First-principles data

Tl2Se3 (C2/c), (010) surface, 12.6 Å film
functional: WC
remark: doubtful: it includes the strain energy of another functional's geometry
γ_surf: 0.23 J/m^2

CsRbLi2Mo2O8 (P3)
functional: DFT (PBEsol)
formation energy per atom: -2.18 eV per atom

D019 Ti3In, vanadium substituting for titanium, on 1 of 18 sublattice sites
functional: HSE06 hybrid DFT
density of electronic states g(E) within roughly 0.4 eV on either side of the Fermi level: 0.643 states/eV per atom

Pt2SSe2Te (P21), phosphorus substituting for selenium (next to 2 Pt and 1 Te), dopant: P, 6.25%
functional: revPBE0
computed highest occupied to lowest unoccupied eigenvalue gap: 1.163 eV
total magnetic moment per cell: 1 Bohr magnetons
max. atomic spin moment ms: 0.277 Bohr magnetons